Relaxed structures from a DFT study of S on P's site at the In core of the 30° Shockley partial in InP (F-43m)

They can include metastable forms and reference structures, such as a clean host or a free molecule. Learned potentials proposed many of the starting structures, and made any amorphous part.

The defect in the dipole's cell (In288P287S, charge +1), relaxed in r2SCAN:
576
Lattice="22.3452 -20.4671 0.9988 21.172 20.4671 -0.9253 0 0 16.707" pbc="T T T"
P 13.007 9.793 -0.405
In 27.546 7.222 -0.257
P 27.514 9.776 -0.256
In 15.437 10.63 -0.274
In 29.909 10.644 -0.342
P 17.895 6.389 -0.227
P 25.142 6.376 -0.196
In 20.313 7.228 -0.192
P 20.286 9.783 -0.206
In 22.699 10.629 -0.203
P 15.469 13.193 -0.248
P 22.701 13.185 -0.162
In 17.895 14.041 -0.171
In 25.107 14.036 -0.197
P 17.968 16.599 -0.078
P 25.132 16.591 -0.113
In 20.393 17.47 -0.055
In 15.858 0.443 0.034
In 22.936 0.416 0.023
P 13.522 -0.479 0.14
In 27.994 -2.989 0.225
In 13.548 -3.034 0.294
P 30.53 -7.224 0.394
P 32.978 -3.718 0.375
In 11.178 -6.568 0.485
In 32.948 -6.32 0.489
P 11.227 -4.052 0.496
P 8.738 -7.282 0.621
In 6.348 -3.005 0.74
In 35.435 -2.931 0.852
P 6.396 -0.441 0.874
In 4.062 0.469 0.995
P 42.964 -0.44 1.101
In 40.572 0.427 1.166
P 4.409 3.004 1.247
P 35.601 -0.395 1.266
In 6.861 3.834 1.306
P 6.923 6.391 1.422
In 35.925 3.882 1.511
P 9.977 -0.639 1.633
P 35.966 6.432 1.556
In 9.361 7.205 1.618
P 11.893 2.924 1.718
P 33.509 3.114 1.674
In 31.147 7.292 1.701
P 31.131 9.834 1.731
In 11.796 10.671 1.665
In 14.303 3.828 1.844
P 14.245 6.386 1.764
P 28.763 6.391 1.829
P 16.655 9.787 1.825
In 26.312 10.627 1.839
In 28.807 3.838 1.888
P 21.524 6.378 1.904
In 16.67 7.229 1.851
In 23.933 7.226 1.893
P 23.904 9.78 1.883
In 19.076 10.633 1.881
P 19.094 13.191 1.921
P 26.306 13.182 1.876
In 21.509 14.045 1.936
S 31.212 -0.472 1.985
P 19.182 2.976 1.953
P 26.418 2.975 1.957
In 21.593 3.824 1.968
P 21.569 16.602 2.03
In 23.98 17.469 2.002
P 24.173 -0.443 2.11
In 12.245 0.412 2.143
In 19.345 0.427 2.134
In 26.56 0.429 2.071
P 16.945 -0.426 2.185
P 19.532 -17.481 2.297
In 21.941 -16.617 2.25
P 22.008 -14.059 2.336
In 24.424 -13.209 2.342
In 21.994 -6.394 2.34
P 21.928 -3.838 2.264
In 17.101 -2.98 2.3
In 24.338 -2.994 2.272
In 17.2 -13.195 2.397
P 17.201 -10.641 2.426
P 24.448 -10.648 2.373
In 19.609 -9.795 2.376
In 26.868 -9.806 2.419
P 19.583 -7.238 2.359
P 26.86 -7.242 2.388
In 14.753 -6.403 2.448
P 14.708 -3.847 2.409
P 29.224 -3.826 2.364
In 31.658 -3.057 2.427
In 33.534 0.668 2.385
In 29.282 -6.402 2.464
In 9.963 -3.104 2.478
P 31.729 -10.684 2.563
In 12.376 -9.817 2.567
P 12.357 -7.269 2.61
P 34.166 -7.215 2.602
In 7.534 -6.436 2.717
In 36.604 -6.403 2.829
P 7.56 -3.885 2.777
In 7.827 0.43 2.804
P 36.665 -3.841 2.922
In 39.115 -3.01 3.017
P 2.976 -0.439 3.103
P 39.365 -0.459 3.233
In 0.589 0.436 3.162
In 36.982 0.38 3.337
P 8.137 2.93 3.378
P 37.098 2.961 3.564
In 10.594 3.726 3.746
P 10.585 6.311 3.729
In 34.778 7.271 3.663
In 32.392 3.995 3.795
P 32.346 6.516 3.792
In 13.002 7.214 3.834
P 13.007 9.789 3.773
In 29.926 10.659 3.832
P 30.045 2.969 3.949
In 27.553 7.24 3.919
P 27.525 9.793 3.919
In 15.433 10.636 3.903
P 15.458 13.2 3.931
P 15.526 2.972 3.97
In 17.952 3.818 4.027
In 25.208 3.828 4.041
P 17.888 6.375 3.952
P 25.15 6.381 3.979
In 20.307 7.223 3.987
P 20.287 9.781 3.971
In 22.701 10.634 3.975
P 22.716 13.193 4.014
In 17.885 14.041 4.011
In 25.126 14.051 3.979
P 22.812 2.97 4.064
P 17.947 16.599 4.114
P 25.192 16.613 4.062
In 20.369 17.465 4.127
P 27.725 -0.466 4.186
P 20.581 -0.438 4.207
In 15.659 0.427 4.236
In 22.971 0.42 4.19
In 30.081 0.42 4.193
P 23.132 -17.473 4.337
In 25.553 -16.612 4.342
In 20.718 -2.99 4.347
In 18.322 -16.625 4.393
P 25.629 -14.054 4.435
In 20.798 -13.209 4.429
P 23.206 -7.244 4.437
In 18.377 -6.395 4.45
P 25.559 -3.85 4.381
P 18.317 -3.84 4.381
In 27.974 -3.009 4.44
P 13.221 -0.434 4.369
P 18.388 -14.064 4.472
In 28.054 -13.21 4.502
P 20.812 -10.649 4.463
P 28.091 -10.646 4.519
In 16.003 -9.799 4.526
In 23.227 -9.802 4.458
P 15.975 -7.248 4.519
In 25.625 -6.408 4.466
In 13.475 -2.985 4.476
P 13.603 -10.655 4.622
In 30.519 -9.801 4.631
P 30.533 -7.223 4.573
P 32.999 -3.731 4.57
In 11.115 -6.359 4.672
In 32.956 -6.331 4.666
P 11.058 -3.768 4.689
P 8.733 -7.256 4.797
In 6.436 -2.999 4.908
In 35.478 -2.965 5.022
P 6.741 -0.439 4.998
In 4.296 0.428 5.137
In 33.574 0.641 5.184
P 42.88 -0.442 5.29
In 40.492 0.431 5.369
P 4.447 2.983 5.413
P 35.831 -0.46 5.473
In 6.885 3.817 5.463
P 6.934 6.38 5.585
In 35.959 3.894 5.674
P 35.977 6.441 5.739
In 9.365 7.205 5.787
In 11.796 10.671 5.841
P 11.841 2.888 5.926
P 33.565 3.101 5.852
P 14.23 6.362 5.946
In 31.141 7.298 5.901
P 31.129 9.839 5.911
In 14.273 3.797 6.033
In 28.812 3.828 6.032
P 28.76 6.384 5.995
In 16.658 7.217 6.027
P 16.65 9.779 5.998
In 26.31 10.621 6.017
P 19.19 2.975 6.128
P 26.418 2.967 6.127
In 21.599 3.822 6.145
P 21.526 6.376 6.079
In 23.936 7.223 6.068
P 23.903 9.777 6.06
In 19.072 10.626 6.056
P 19.096 13.185 6.093
P 26.3 13.175 6.059
In 21.511 14.044 6.107
P 31.458 -0.406 6.196
P 21.576 16.603 6.194
In 23.986 17.478 6.159
P 16.968 -0.436 6.282
P 24.149 -0.449 6.3
In 19.361 0.426 6.269
In 26.534 0.416 6.275
In 21.924 -16.615 6.429
P 19.512 -17.479 6.473
P 22 -14.058 6.513
In 24.414 -13.201 6.52
P 24.445 -10.643 6.549
P 19.58 -7.238 6.543
In 21.991 -6.396 6.523
P 14.709 -3.857 6.535
P 21.923 -3.841 6.45
P 29.252 -3.827 6.542
In 17.1 -2.988 6.455
In 24.332 -2.999 6.457
In 17.208 -13.189 6.574
P 17.203 -10.636 6.611
In 19.611 -9.793 6.557
In 26.867 -9.803 6.599
P 26.863 -7.241 6.565
In 14.758 -6.411 6.605
In 29.286 -6.394 6.644
In 31.671 -2.939 6.595
In 12.104 0.404 6.565
P 31.729 -10.685 6.737
In 12.376 -9.824 6.702
P 12.36 -7.276 6.699
P 34.164 -7.218 6.783
In 7.528 -6.45 6.906
In 9.927 -3.102 6.918
In 36.6 -6.403 7.018
P 7.529 -3.904 6.999
P 36.651 -3.843 7.13
In 39.093 -2.993 7.209
P 3.006 -0.427 7.189
In 7.683 0.448 7.231
In 0.61 0.436 7.277
P 39.307 -0.441 7.458
In 36.92 0.459 7.602
P 8.092 2.967 7.581
P 9.933 -0.628 7.743
P 37.101 3.011 7.76
In 34.765 7.283 7.84
In 10.561 3.745 7.943
P 10.576 6.325 7.908
In 32.366 3.903 7.951
P 32.356 6.454 7.958
In 12.997 7.218 8.012
P 13.006 9.792 7.95
In 29.909 10.643 8.012
P 15.555 2.977 8.143
P 30.001 2.997 8.128
P 17.895 6.389 8.127
In 27.55 7.215 8.096
P 20.285 9.783 8.148
P 27.515 9.77 8.095
In 15.436 10.631 8.079
P 15.468 13.194 8.106
In 30.162 0.454 8.235
P 22.813 2.966 8.243
In 17.968 3.837 8.198
In 25.217 3.818 8.219
P 25.144 6.371 8.157
In 20.313 7.228 8.162
In 22.698 10.629 8.152
P 22.7 13.185 8.192
In 17.894 14.042 8.183
In 25.106 14.036 8.157
P 25.131 16.591 8.241
P 27.778 -0.442 8.346
P 17.967 16.6 8.278
In 20.392 17.47 8.299
P 20.537 -0.433 8.393
In 15.86 0.444 8.389
In 22.94 0.414 8.378
P 23.139 -17.475 8.501
In 25.562 -16.615 8.499
In 20.699 -2.985 8.525
P 13.523 -0.479 8.494
In 18.334 -16.616 8.581
P 25.632 -14.058 8.6
In 20.801 -13.205 8.61
P 20.818 -10.647 8.64
In 23.231 -9.8 8.637
P 23.213 -7.242 8.614
In 18.363 -6.39 8.629
In 25.63 -6.4 8.641
P 18.294 -3.833 8.56
P 25.572 -3.843 8.556
In 13.549 -3.034 8.648
In 27.988 -2.987 8.599
P 18.393 -14.057 8.653
In 28.06 -13.224 8.669
P 28.091 -10.658 8.693
In 15.986 -9.794 8.704
P 15.955 -7.237 8.7
P 30.529 -7.232 8.75
P 32.979 -3.745 8.734
P 13.575 -10.629 8.799
In 30.517 -9.808 8.807
In 11.177 -6.568 8.838
In 32.948 -6.329 8.844
P 11.227 -4.052 8.849
P 8.738 -7.284 8.974
In 6.348 -3.005 9.094
In 35.423 -2.926 9.205
P 6.395 -0.442 9.227
In 4.061 0.469 9.349
P 42.962 -0.439 9.453
In 40.569 0.426 9.518
P 35.622 -0.394 9.63
P 4.408 3.004 9.6
In 6.86 3.833 9.66
P 6.922 6.39 9.776
In 35.93 3.891 9.871
P 35.971 6.44 9.911
P 9.977 -0.637 9.986
P 33.524 3.127 10.038
In 9.36 7.204 9.972
In 11.795 10.671 10.021
P 11.893 2.923 10.072
P 14.244 6.386 10.119
In 31.148 7.288 10.053
P 31.132 9.832 10.082
In 14.302 3.829 10.198
In 28.824 3.828 10.241
P 28.765 6.385 10.179
In 16.669 7.23 10.205
In 23.936 7.223 10.246
P 16.654 9.788 10.178
P 23.905 9.778 10.236
In 19.075 10.633 10.235
In 26.313 10.625 10.191
P 26.307 13.181 10.229
P 31.269 -0.457 10.341
P 19.184 2.976 10.307
P 26.429 2.968 10.31
In 21.596 3.822 10.322
P 21.526 6.376 10.257
P 19.093 13.191 10.274
In 21.508 14.045 10.29
In 26.573 0.416 10.43
P 21.568 16.603 10.384
In 23.979 17.469 10.356
P 16.948 -0.426 10.539
P 24.176 -0.444 10.465
In 12.245 0.412 10.497
In 19.349 0.427 10.488
P 19.531 -17.482 10.65
In 21.939 -16.619 10.603
P 21.926 -3.838 10.618
In 24.337 -2.995 10.626
P 22.006 -14.061 10.689
In 24.422 -13.212 10.695
P 24.444 -10.652 10.726
In 19.61 -9.793 10.73
P 26.855 -7.25 10.74
P 19.583 -7.238 10.712
In 21.993 -6.394 10.694
P 29.231 -3.843 10.714
In 17.102 -2.979 10.653
In 33.514 0.662 10.679
In 17.203 -13.19 10.751
P 17.202 -10.637 10.78
In 26.864 -9.811 10.772
In 14.753 -6.403 10.802
In 29.275 -6.402 10.817
P 14.709 -3.847 10.763
In 9.964 -3.103 10.832
In 31.649 -2.958 10.755
P 31.728 -10.686 10.917
In 12.376 -9.818 10.92
P 12.358 -7.268 10.963
P 34.164 -7.218 10.958
In 7.534 -6.436 11.071
P 7.561 -3.885 11.131
In 36.601 -6.4 11.182
In 7.826 0.431 11.158
P 36.66 -3.84 11.274
In 39.109 -3.008 11.372
P 2.975 -0.438 11.456
In 0.587 0.436 11.515
P 39.374 -0.459 11.59
In 36.988 0.377 11.698
P 8.136 2.931 11.732
P 37.101 2.96 11.921
In 34.778 7.274 12.016
In 10.593 3.726 12.1
P 10.585 6.311 12.083
P 32.348 6.519 12.146
P 13.005 9.792 12.13
In 32.383 3.994 12.151
In 13.001 7.216 12.19
In 29.927 10.659 12.183
P 15.526 2.972 12.323
P 30.04 2.971 12.317
P 17.888 6.375 12.305
P 25.153 6.379 12.332
In 20.307 7.223 12.339
In 27.556 7.239 12.267
P 20.288 9.781 12.323
P 27.526 9.793 12.271
In 15.432 10.637 12.257
In 22.702 10.633 12.328
P 15.456 13.201 12.284
In 25.126 14.051 12.332
P 22.816 2.97 12.418
In 17.953 3.818 12.379
In 25.215 3.824 12.389
P 22.717 13.192 12.367
In 17.883 14.042 12.365
P 25.193 16.613 12.415
In 22.978 0.42 12.545
In 30.127 0.396 12.465
P 17.945 16.6 12.467
In 20.367 17.465 12.481
P 27.741 -0.452 12.555
P 20.586 -0.437 12.563
In 15.66 0.427 12.59
P 23.131 -17.474 12.69
In 18.322 -16.626 12.747
In 25.552 -16.612 12.696
P 18.318 -3.839 12.735
P 25.562 -3.848 12.733
In 20.719 -2.989 12.701
P 13.221 -0.435 12.723
P 18.391 -14.064 12.826
P 25.629 -14.055 12.789
In 20.799 -13.208 12.783
P 20.813 -10.648 12.816
In 23.227 -9.802 12.811
P 23.207 -7.244 12.79
In 18.378 -6.393 12.804
In 25.625 -6.405 12.816
In 13.476 -2.986 12.83
In 27.977 -2.997 12.77
In 28.053 -13.21 12.855
P 28.091 -10.647 12.872
In 16.004 -9.796 12.88
P 15.976 -7.246 12.873
P 30.534 -7.224 12.923
P 32.991 -3.728 12.903
P 13.604 -10.652 12.975
In 30.518 -9.8 12.984
In 11.115 -6.359 13.025
In 32.952 -6.315 13.015
P 11.059 -3.767 13.043
P 8.734 -7.256 13.15
In 6.436 -2.998 13.261
In 35.462 -2.969 13.372
P 6.741 -0.438 13.352
In 4.296 0.428 13.491
In 33.61 0.664 13.477
P 42.883 -0.443 13.646
In 40.495 0.43 13.725
P 35.847 -0.471 13.831
P 4.447 2.983 13.766
In 6.885 3.818 13.817
P 6.934 6.381 13.939
In 35.962 3.902 14.025
P 35.981 6.448 14.092
In 9.365 7.207 14.141
P 33.572 3.11 14.206
In 11.794 10.678 14.197
P 11.841 2.887 14.28
P 14.23 6.362 14.299
In 31.142 7.303 14.25
P 31.129 9.843 14.265
In 14.273 3.796 14.386
In 28.808 3.844 14.372
P 21.527 6.377 14.432
P 28.759 6.397 14.353
In 16.658 7.217 14.38
In 23.937 7.223 14.418
P 16.65 9.779 14.351
P 23.903 9.777 14.412
In 19.073 10.626 14.409
In 26.311 10.621 14.368
P 19.097 13.185 14.445
P 26.3 13.174 14.412
P 31.493 -0.385 14.55
P 19.19 2.976 14.48
P 26.419 2.971 14.485
In 21.599 3.823 14.496
In 21.512 14.044 14.46
P 21.576 16.602 14.547
In 23.986 17.478 14.511
P 16.968 -0.436 14.635
In 19.362 0.426 14.622
In 26.542 0.42 14.624
P 24.157 -0.445 14.661
P 19.513 -17.48 14.828
In 21.925 -16.615 14.783
P 21.926 -3.838 14.805
In 17.101 -2.988 14.809
In 24.336 -2.996 14.806
P 22.001 -14.057 14.867
In 17.212 -13.185 14.927
In 24.415 -13.2 14.874
P 24.446 -10.642 14.902
In 19.613 -9.791 14.911
P 19.582 -7.235 14.897
P 26.865 -7.238 14.916
In 21.994 -6.394 14.875
P 14.71 -3.856 14.889
P 29.256 -3.821 14.881
In 31.672 -2.916 14.921
In 12.102 0.403 14.918
P 17.205 -10.633 14.965
In 26.868 -9.8 14.951
In 14.759 -6.41 14.959
In 29.288 -6.388 14.989
P 31.729 -10.683 15.091
In 12.377 -9.822 15.055
P 12.361 -7.275 15.052
P 34.16 -7.208 15.135
In 7.528 -6.451 15.259
In 9.927 -3.103 15.271
In 36.599 -6.403 15.373
P 7.528 -3.904 15.352
P 36.648 -3.844 15.48
P 3.007 -0.427 15.544
In 39.091 -2.993 15.561
In 0.612 0.437 15.632
In 7.683 0.449 15.585
P 39.31 -0.441 15.816
In 36.922 0.459 15.948
P 8.092 2.968 15.934
P 9.933 -0.63 16.097
P 37.101 3.01 16.11
In 34.768 7.288 16.191
In 10.562 3.746 16.296
In 32.377 3.922 16.287
P 10.576 6.325 16.261
P 32.356 6.466 16.313
In 12.997 7.219 16.365
In 30.136 0.505 16.485
P 15.555 2.977 16.496
P 30.004 3.033 16.487
P 22.809 2.968 16.597
In 17.967 3.837 16.551
In 25.209 3.825 16.567
P 20.535 -0.433 16.747
P 27.794 -0.438 16.713
P 23.14 -17.474 16.855
In 18.335 -16.616 16.935
In 25.563 -16.614 16.854
P 18.295 -3.832 16.914
P 25.578 -3.837 16.909
In 20.7 -2.984 16.878
P 18.394 -14.057 17.006
P 25.633 -14.056 16.954
In 20.802 -13.204 16.964
In 28.061 -13.221 17.022
P 28.093 -10.654 17.046
P 20.82 -10.645 16.994
In 23.233 -9.798 16.99
P 23.217 -7.239 16.967
In 18.363 -6.389 16.982
In 25.634 -6.397 16.992
In 15.988 -9.792 17.058
P 15.956 -7.236 17.054
P 13.576 -10.626 17.153
In 30.518 -9.804 17.16
